Calculated properties

## tetragonal ordered MgS0.25Te0.75 (P-4m2)
GGA-PBE results
calculated band gap: 2.1 eV

## orthorhombic AlB3N4 (Pmm2)
DFT-LDA results
calculated band gap: 2.4 eV